Calculations on the reaction O-H* + Ru(tmm)(CO)3 → O-Ru(CO)3(tmm·H)* (Ru(tmm)(CO)3 = tricarbonyl(trimethylenemethane)ruthenium) at a full inhibitor layer of pyridine (bound by pyridine + H* → C5H6N*; 1.4 per nm²), less one molecule per cell, on OH-terminated amorphous TiO$_2$ (4.1 OH nm⁻²) (cell footprint 1.46 nm², gas pressure set to 10 Pa) with transition-state theory on optB88-vdW//r2SCAN+rVV10 (remark: not checked against measurements; one patch of a glass that a learned potential made; the product can fall back, so it assumes a further step that takes 1 s; with estimated vibrations) yield a log₁₀ of the net reaction rate per surface site (s⁻¹) at 150 °C, side reactions ignored of -2.1, a log₁₀ of the net reaction rate per surface site (s⁻¹) at 250 °C, side reactions ignored of -4.1 and a log₁₀ of the net reaction rate per surface site (s⁻¹) at 350 °C, side reactions ignored of -5.7.
With r2SCAN+rVV10, we obtain for a substrate-free ZrO$_2$ film with a thickness of 6 cation layers, cut parallel to the (100) plane of the polar Pca21 crystal (ε$_{biaxial}$ = +1.5%, bare slab, polar axis ∥ [001]) (remark: not checked against measurements; it may have no barrier to the lower form; only metastable) an average bond length in cation layer 1 from the surface (averaged over both surfaces) of 2.067 Å, an average bond length in cation layer 2 from the surface (averaged over both surfaces) of 2.128 Å and an average bond length in cation layer 3 from the surface (averaged over both surfaces) of 2.145 Å.
With CCSD(T)//ωB97X-D3(BJ), we obtain for the gas-phase dissociation YH(NHMe)2 → YH(NHMe) + NHMe (remark: not checked against measurements) an energy required to break the bond at T = 0 K of 3.98 eV.
With RPBE//rev-vdW-DF2, we obtain for MoO(OH)I$_2$* + H* -> MoOI$_2$* + H$_2$O* on Mo (321) (remark: this method puts whole depositions too far uphill; a bond is so stretched that an adsorbate may be little more than its pieces) a reaction energy for separately adsorbed reactants and products of 0.92 eV.
With vdW-DF2, we obtain for atomic F adsorbed on Ru(0001), with a quarter layer of O in hcp hollows (2×2) (0.99 adsorbates per nm²) a d$_{min}$(F_ads-Ru_surf) of 1.98 Å.
Calculations on the etch step (*N)2SiF2 + H(g) → (*N)SiHF2 + *N• (H• breaking the Si-N back bond, from the Si side; once the site has reacted with 1 HF; the site also has a dative bond to *NH2) on β-Si$_3$N$_4$(0001) with surface densities of 6.0 NH$_2$/nm² and 6.0 NH/nm² (A = 1.50 nm² per surface cell) with HSE06-D3(BJ)//r2SCAN+rVV10 (remark: not checked against measurements) yield a binding energy of the reactant on the surface before reaction (negative if bound) of -0.01 eV and a ΔE from the separated reactants to the product of 0.51 eV.
With scalar-relativistic Hartree-Fock, we obtain for an isolated Y⁰–In⁰ atom pair (energies in the center-of-mass system, classical scattering by the repulsive branch of the lowest state identified) (remark: not checked against measurements) a transport cross-section σ$_{tr}$ at E = 100 eV of 5.36 Å², a transport cross-section σ$_{tr}$ at E = 300 eV of 3.27 Å², a transport cross-section σ$_{tr}$ at E = 1000 eV of 1.83 Å² and a transport cross-section σ$_{tr}$ at E = 3000 eV of 0.970 Å².
Calculations on an isolated Nb⁰–Au⁰ atom pair (lowest-energy state found, zero impact parameter, as a function of c.m. collision energy) with scalar-relativistic LDA (remark: not checked against measurements) yield a minimum approach distance at an energy of 1000 eV of 0.728 Å and a minimum approach distance at an energy of 3000 eV of 0.532 Å.